Simulation summary

Calculations on an α-In2Se3-type monolayer of Al2Se3 at the transition state of uniform reversal with its dipole like the polar form's (4-coordinated metal at the bottom, 6-coordinated metal on top, out-of-plane field D/ε0, positive up, clamped ions) with LDA (remark: not checked against measurements) yield an energy relative to the polar phase under an electric field of 2 V/nm of 58.33 meV per 5-atom cell.